DFT results

[r2SCAN+D3(BJ)] WSTe (space group P-6m2), neutral H interstitial, 24-atom cell (remark: doubtful: the moment doesn't fit the electron count, so bands are partly filled on this k-mesh): calculated largest Eg near the Fermi energy = 0.330 eV, calculated energy of the lowest unoccupied state relative to the highest occupied state = 0.000 eV
[HSE06] Y3Sc4N7 (space group I4mm), Zr substituting for Sc (site 1 of 4), 5% Zr: calculated largest Eg near the Fermi energy = 0.884 eV, calculated energy of the lowest unoccupied state relative to the highest occupied state = 0.000 eV
[HSEsol] SiO2 (space group Cmc21), S substituting for O (site 5 of 5), 3.12% S (remark: doubtful: the cell isn't fully relaxed): calculated largest Eg near the Fermi energy = 6.142 eV, calculated energy of the lowest unoccupied state relative to the highest occupied state = 6.142 eV [experiment: undoped SiO2 (phase not stated): band gap 9.0 eV (indirect)]
[r2SCAN+rVV10] rhombohedral ordered PbS0.125Se0.375Te0.5 (space group R-3m): calculated largest Eg near the Fermi energy = 0.737 eV, calculated energy of the lowest unoccupied state relative to the highest occupied state = 0.737 eV
[HSE06] rhombohedral LaGaO3, Er_La, substituted fraction x = 1/6 (remark: doubtful): calculated largest Eg near the Fermi energy = 5.364 eV [experiment: undoped LaGaO3 (orthorhombic perovskite, Pnma): band gap 4.4 eV]
[LDA] CaB2C2 (space group I4/mcm), Na substituting for Ca, 1 in 8: calculated largest Eg near the Fermi energy = 0.546 eV, calculated energy of the lowest unoccupied state relative to the highest occupied state = 0.000 eV
[HSE06] tetragonal LiSrBi (space group P4/nmm), Cd_Li, substituted fraction x = 1/8: calculated largest Eg near the Fermi energy = 0.467 eV, calculated energy of the lowest unoccupied state relative to the highest occupied state = 0.000 eV
[CAM-B3LYP] monoclinic SrRuP2O8 (space group C2/m), N_O (site 1 of 3), N doping level: 12.5% (remark: doubtful): calculated largest Eg near the Fermi energy = 5.285 eV
[LDA] pyrite-type GeN2, Se_N, substituted fraction x = 1/16: calculated largest Eg near the Fermi energy = 1.092 eV, calculated energy of the lowest unoccupied state relative to the highest occupied state = 0.000 eV
[HSE06] rhombohedral KNbO3 (space group R3m), Ni substituting for Nb, 11.1% Ni (remark: doubtful): calculated largest Eg near the Fermi energy = 1.750 eV, cell spin magnetic moment = 0.987 μB
[r2SCAN] monoclinic ordered GaP0.75As0.25 (space group Pm), Al_Ga (site 1 of 4), substituted fraction x = 1/16: calculated largest Eg near the Fermi energy = 0.778 eV, calculated energy of the lowest unoccupied state relative to the highest occupied state = 0.778 eV [experiment: GaP0.75As0.25 (alloy, F-43m): band gap 2.12 eV (300 K, indirect, single-crystal epitaxial film, optical measurement)]
[r2SCAN+D3(BJ)] monoclinic Sc2I3 (space group C2/m), Ti_Sc (4-fold site), Ti doping level: 8.33%: calculated largest Eg near the Fermi energy = 0.442 eV, calculated energy of the lowest unoccupied state relative to the highest occupied state = 0.442 eV